## KCuH2(110) surface (C2/m, no. 12), 12.5 Å film
r²SCAN results
VBM depth below vacuum: 3.21 eV

## ordered In0.5Al1.5NP(11-20) surface (P3m1, no. 156), 5.3 Å film
r²SCAN results
VBM depth below vacuum: 5.34 eV

## CaFAt (P4/nmm, no. 129), isolated sheet, 1 layer
r2SCAN+D4 results
VBM depth below vacuum: 6.02 eV

## La2Ti2O7 (C2/m), (110) surface, 17.3 Å film
vdW-DF2 results
VBM depth below vacuum: 6.54 eV

## PtGaS(100) surface (P21, no. 4), 11.0 Å film
OFR2 results
VBM depth below vacuum: 5.07 eV

## ordered RbCl0.8I0.2(110) surface (I4/mmm, no. 139), 10.1 Å film
vdW-DF-cx results
VBM depth below vacuum: 5.56 eV

## CdSnSb2, (110) slab, about 14 Å thick
HSE06 results
VBM depth below vacuum: 4.88 eV

## BaScAuSe3 (P21/m), (010) surface, 10.2 Å film
r2SCAN+SOC results
VBM depth below vacuum: 5.07 eV